{"compound": "PbSb2Te4", "space_group": "R-3m", "method": "SCAN", "remark": "doubtful: it includes the strain energy of another functional's geometry", "ΔE_f [eV/atom]": -0.2}
{"compound": "ZrW5N6", "space_group": "C2/m", "method": "MS2", "remark": "doubtful: it includes the strain energy of another functional's geometry", "ΔE_f [eV/atom]": -0.2}
{"compound": "Fe4Pt", "space_group": "I4/mmm", "method": "PBE", "ΔE_f [eV/atom]": -0.1}
{"compound": "Zr2Si3O10", "space_group": "C2", "method": "MACE-MPA-0 (machine-learned potential)", "ΔE_f [eV/atom]": -3.0}
{"compound": "GeTiO4", "space_group": "I4_1md", "method": "SevenNet-0 (machine-learned potential)", "ΔE_f [eV/atom]": -2.3}
{"compound": "ordered Ge0.2Si0.8C", "space_group": "R3m", "method": "PET-OMAD-S+D3(BJ) (machine-learned potential)", "ΔE_f [eV/atom]": -0.2}
{"compound": "VWO5", "space_group": "Amm2", "method": "PBEsol", "ΔE_f [eV/atom]": -2.2}
{"compound": "TiMoCu", "space_group": "F-43m", "method": "WC", "ΔE_f [eV/atom]": 1.0}
{"compound": "SbNbSe4", "space_group": "Cmmm", "method": "PET-MAD-S 1.6 (machine-learned potential)", "ΔE_f [eV/atom]": -0.4}
{"compound": "MoCu", "space_group": "R-3m", "method": "PBE", "ΔE_f [eV/atom]": 0.3}
{"compound": "Ta3V3Ga5", "space_group": "P6_3/mmc", "method": "PBE", "ΔE_f [eV/atom]": -0.1}
{"compound": "W2SeTe3", "space_group": "P3m1", "method": "optB88-vdW", "remark": "doubtful: it includes the strain energy of another functional's geometry", "ΔE_f [eV/atom]": -0.1}